Computed values

| Compound | Symmetry | Functional | States at the Fermi level [per eV per atom] |
|---|---|---|---|
| La₄Fe₃Al₁₆ | P4/mmm | r²SCAN | 0.31 |